Mg4Sn3 (Immm), at 0.5 GPa by DFT (PBEsol) -> computed band-gap energy 0.00 eV